| compound | symmetry | functional | basal-plane ρλ [10⁻¹⁶ Ω m²] | product of resistivity and electron mean free path along the c direction [10⁻¹⁶ Ω m²] |
|---|---|---|---|---|
| NbSbTi | I4mm, tetragonal | DFT-r2SCAN | 17.10 | 12.63 |